B2 WMo [Pm-3m], started as P4/mmm by PET-OMat-S (machine-learned potential) -> VRH shear modulus G 133.7 GPa, Hill-averaged Young's modulus 344.6 GPa, elastic constant C11 474.5 GPa, elastic constant C12 171.6 GPa, elastic constant C44 122.9 GPa, energy relative to the CsCl-type phase 0.00 meV atom⁻¹
orthorhombic Ga2Al2SbAs3 [Amm2] by PET-MAD-S 1.6+D3(BJ) (machine-learned potential) -> average volume per atom 24.0 Å^3/atom